Crystal; Space group; System; Method; Remark; Substitutional energy [eV]
orthorhombic Ca3 O1 Si1; Imma; Cr atom occupying a Ca lattice site (Cr_Ca) (11-fold site), 1 in 18; DFT (PBEsol); -; 2.98
La2Ru2CGe2; C2/m; Y substituting for La, 1 in 8; HSE06 hybrid DFT; -; 0.05
tetragonal Mg1 Pd2 Pt1; P4/mmm; Au atom occupying a Pd lattice site (Au_Pd), 1 in 16; r2SCAN meta-GGA; -; -0.02
rhombohedral Al1 O6 Pb2 Ta1; R3̄; Ge atom occupying an Al lattice site (Ge_Al), 1 in 4; SevenNet-l3i5 (machine-learned potential); -; 4.03
Rb2AcLaS4; P2/m; Sb substituting for S (next to 2 Ac, 1 La and 3 Rb), 1 in 16; r2SCAN meta-GGA; -; 3.91
chalcopyrite CdSnP₂; I4̄2d; Ag atom occupying a Cd lattice site (Ag_Cd), 1 in 8; r2SCAN meta-GGA; -; 1.36
MgRh2PtB; P4/mmm; Ga substituting for B, 1 in 8; vdW-DF3-opt2; doubtful: it includes the strain energy of another functional's geometry; 1.48
tetragonal Cd1 Cu2 Sn1 Te4; I4̄2m; Si atom occupying a Cd lattice site (Si_Cd), 1 in 4; DFT (PBEsol); doubtful; 1.55
tetragonal Be1 Sb2 Si1; I4̄2d; B atom occupying a Si lattice site (B_Si), 1 in 8; DFT (PBEsol); -; 1.01
tetragonal K2 Na2 S1 Se1; P4mm; As atom occupying a S lattice site (As_S), 1 in 4; SOGGA; -; 3.01
monoclinic Ga4 S7 Sn1; Pc; Cl atom occupying a S lattice site (Cl_S) (site 4 of 7), 1 in 14; r2SCAN meta-GGA; -; 1.46
monoclinic Mg3 Pb4 S3 Se4; Cm; As atom occupying a Se lattice site (As_Se) (site 4 of 4), 1 in 12; r2SCAN meta-GGA; -; 1.94
BaB2GeO6; R-3; Ga substituting for Ge, 1 in 7; optB88-vdW; doubtful: it includes the strain energy of another functional's geometry; 1.36
triclinic Ag2 Ge1 S3 Se1 Sr1; P1; P atom occupying a S lattice site (P_S) (site 3 of 3), 1 in 12; DFT (PBEsol); -; 1.26
tetragonal Cs1 P3 Zn4; P4/mmm; Ba atom occupying a Cs lattice site (Ba_Cs), 1 in 4; DFT (PBEsol); doubtful; -0.87
triclinic Ag2 S3 Sn1 Te1 Zn1; P1; Bi atom occupying a Te lattice site (Bi_Te), 1 in 5; HSE06 hybrid DFT; -; 1.36